DFT results

Task: estimate the r2SCAN+rVV10 result for a surface Ru atom (bonded to 6 Al and 4 Ru, and to Cl of the adsorbate; 0.1 Å above the adsorbate-free surface's top heavy atom; one of 5 alike) beside reacted TiCl4 (split into Cl3Ti (on Al and Ru) and Cl (on Al and Ru)) on bare RuAl(110) (coverage 1.00 per nm²) (remark: other products may be lower).
Answer: min. Ru-Al bond distance 2.55 Å, longest Ru–Al bond length 2.69 Å, min. Ru-Ru bond distance 2.92 Å, max. Ru-Ru bond distance 3.04 Å and bond length between surface Ru and adsorbate Cl 2.48 Å